Calculated properties

Crystal; Symmetry; Method; Lowest ω_opt(Γ) (< 0 if imaginary) [cm⁻¹]
Fe2PtPd; Pmmm; SevenNet-l3i5 (machine-learned potential); 46.79
NiPdSeTe; P3m1; PET-OMat-S (machine-learned potential); 81.63
Sb4Se3Te3; C2/m; PET-OMat-S+D3(BJ) (machine-learned potential); 53.23
C2GeSi2Sn; Cm; PET-OMAD-S (machine-learned potential); 115.3
Ag2CuSn; Pmn21; PET-OMat-S (machine-learned potential); 54.17
Ti2N2O; Cmc21; MACE-MPA-0 (machine-learned potential); 79.79
AlAs3GaIn; Imm2; DFT (PBE); 57.59
Fe5Ni4Pt; P4/mmm; DFT (PBEsol); 60.17
AsIn3PSb; Cm; PET-MAD-S 1.6 (machine-learned potential); 48.51
In4GaSb5; Cm; DFT (PBE); 34.49
MoNi; P4/mmm; DFT (PBEsol); 184.4
CuIn4Li; I422; DFT (PBE); 57.41
Sn2CGe; R3m; DFT (PBEsol); 53.13
Co2Cu; P-3m1; DFT (PBEsol); 105.3
HgTe3Zn2; P3m1; PET-OMat-S+D3(BJ) (machine-learned potential); 22.21
Bi2Sb2Se3Te3; Pm; PET-MAD-S 1.6+D3(BJ) (machine-learned potential); 32.56
Bi3SSe2; P-3m1; MACE-MPA-0 (machine-learned potential); 30.65
InN4Sc2Y; I-4m2; DFT (PBE); 133.6
SnBiSbTe4; R3m; DFT-LDA; 35.87
CoFeNi2; P4mm; DFT (PBEsol); 134.5
GaMgN; P4/nmm; DFT (PBEsol); 131.6
CoFeNi; Imm2; EAM (force field); 154.9
Ag2AlCu; I-4m2; EAM (force field); 127.7
NiPtZn2; Pmmm; PET-OMat-S (machine-learned potential); 111.0